{"formula": "BiCaBaBr", "sg": "R-3m", "case": "-4.5% [1-100] uniaxial strain", "xc": "PET-OMAD-S (machine-learned potential)", "volume [Å³/atom]": 37.9}
{"formula": "krypton (Kr)", "sg": "Fm-3m", "case": "at a pressure of 1 GPa", "xc": "r2SCAN+D3(BJ)", "mean electron effective mass [m_e]": 0.42, "experiment": "Kr (solid, Fm-3m) at ambient pressure: electron mass = 0.5 m_e (from Wannier series of methyl iodide impurity, impurity absorption spectra)"}
{"formula": "Ru", "sg": "Fm-3m", "xc": "DFT-r2SCAN", "density of states within about 0.2 eV of the Fermi level [states/eV per atom]": 1.035, "mean Fermi velocity [10⁵ m/s]": 7.098}
{"formula": "Sn3S3Se2Te", "sg": "P3m1", "case": "biaxially strained by -1.6% in the (0001) plane", "xc": "HSE06+D3(BJ)", "remark": "doubtful: the average over energy may be far from the value at the Fermi level itself, and can even change the other way", "density of states within about 0.2 eV of the Fermi level [states/eV per atom]": 0.096}
{"formula": "Ni6PtPd", "sg": "P-6m2", "case": "FM", "xc": "DFT-PBEsol", "lattice constant a [Å]": 5.084, "lattice constant c [Å]": 4.144, "density [g/cm³]": 11.70, "mean distance to the nearest neighbour [Å]": 2.491}
{"formula": "NiMnCl6", "sg": "P-31m", "xc": "vdW-DF-cx", "formation energy [eV/atom]": -1.11}
{"formula": "CrHf2Si6", "sg": "C222", "xc": "TPSS", "density of states within about 0.2 eV of the Fermi level [states/eV per atom]": 0.317}
{"formula": "Cu2TlCsBr4", "sg": "I222", "xc": "DFT-HSE06", "remark": "doubtful: it relaxed to a cell whose proportions differ from the given one's by over 8%", "formation energy [eV/atom]": -1.01}
{"formula": "Ca4FeNi2C5", "sg": "C2/m", "case": "+3% biaxial strain in the (001) plane", "xc": "DFT (LDA)", "remark": "not the ground state", "computed band gap [eV]": 0.00}
{"formula": "Pd6AlHf", "sg": "P4/mmm", "xc": "PET-OMat-S (machine-learned potential)", "elastic constant C44 [GPa]": 92.65, "Poisson's ratio (Hill average)": 0.322, "longitudinal speed of sound in a polycrystal [km/s]": 4.752, "transverse speed of sound in a polycrystal [km/s]": 2.437, "elastic Debye temperature [K]": 325.9}
{"formula": "Gd3SbO7", "sg": "Cmcm", "xc": "DFT-r2SCAN", "remark": "doubtful: it includes the strain energy of another functional's geometry", "formation energy [eV/atom]": -3.21}
{"formula": "Al4Ni2CoNb", "sg": "P4/mmm", "xc": "PBEsol+DMFT", "computed band gap [eV]": 0.00}
{"formula": "Co2CaGe2", "sg": "I4/mmm", "case": "in the unit cell of CaCo2Sn2", "xc": "r2SCAN+rVV10", "spin polarisation near the Fermi level [%]": -13.76, "largest spin moment on one atom [μB]": 0.757}
{"formula": "calcium thioaluminate (CaAl2S4)", "sg": "I422", "case": "+1.6% uniaxial deformation along [100], cell otherwise fixed", "xc": "DFT-PBEsol", "remark": "doubtful", "hole mass (harmonic mean over directions) [m_e]": 1.123}
{"formula": "Mg2Cd3S3Se2", "sg": "R3m", "xc": "DFT-r2SCAN", "volume [Å³/atom]": 25.6}
{"formula": "TaZrSe2Te2", "sg": "P-3m1", "case": "at a pressure of 1 GPa", "xc": "rVV10", "volume [Å³/atom]": 26.2}
{"formula": "SnPb4STe4", "sg": "I4mm", "xc": "PET-OMat-S (machine-learned potential)", "lowest optical phonon at the zone centre (negative if imaginary) [cm⁻¹]": -75.17}
{"formula": "Ni4Rh3PdAs2P2", "sg": "Pmm2", "xc": "SevenNet-l3i5 (machine-learned potential)", "volume [Å³/atom]": 13.0}
{"formula": "AlGaInN3", "sg": "P3m1", "xc": "SCAN", "volume [Å³/atom]": 12.4}
{"formula": "Al4Ga2ScP7", "sg": "Imm2", "xc": "evGW@r2SCAN", "computed smallest direct gap [eV]": 2.238}
{"formula": "WAs", "sg": "P6_3/mmc", "xc": "AM05", "density of states within about 0.2 eV of the Fermi level [states/eV per atom]": 0.704}
{"formula": "Al3Au7", "sg": "C2/m", "xc": "DFT-r2SCAN", "density [g/cm³]": 14.05, "mean distance to the nearest neighbour [Å]": 2.555, "lattice constant a [Å]": 14.26, "lattice constant b [Å]": 4.209, "lattice constant c [Å]": 5.758, "β of the conventional cell [°]": 93.07}
{"formula": "diindium sulfide (In2S)", "sg": "P6_3/mmc", "xc": "DFT-PBEsol", "remark": "doubtful", "density of states within about 0.2 eV of the Fermi level [states/eV per atom]": 0.356}
{"formula": "AlTa2V3", "sg": "P4/mmm", "case": "in the unit cell of V3W2Al", "xc": "HISS+SOC", "computed band gap [eV]": 0.00}